Computed values

* 81.9ZrO2-6.4Al2O3-11.7TiO2 glass (mol%): r2SCAN+rVV10 (remark: a learned potential made the glass) electronic dielectric constant 4.56, static dielectric constant 22.2
* amorphous Al50Si38Zr12 oxide: r2SCAN+rVV10 (remark: a learned potential made the glass) Cahill-Pohl minimum thermal conductivity at 300 K 1.2 W/(m K), Cahill-Pohl minimum thermal conductivity at high temperature 1.4 W/(m K), longitudinal speed of sound 6.58 km/s, transverse speed of sound 3.73 km/s
* Si0.3Zr0.27Hf0.24Al0.19O1.138N0.511 glass: r2SCAN+rVV10 (remark: a learned potential made the glass; this method failed its lab check; its conductivities tend to be low) Allen-Feldman thermal conductivity (600 K) 0.997 W/(m K)
* Si0.7Al0.24B0.06O0.442N0.939 glass: r2SCAN+rVV10 (remark: a learned potential made the glass) harmonic heat capacity (500 K) 0.982 J/(g K), harmonic heat capacity (600 K) 1.05 J/(g K)